Calculated properties

Calculations on NaNi2O4 in P21/m with r2SCAN meta-GGA yield a volumetric mass density of 4.44 g/cm³, an energy above the convex hull of competing phases of -8 meV/atom and a cohesive energy per atom of 4.37 eV per atom.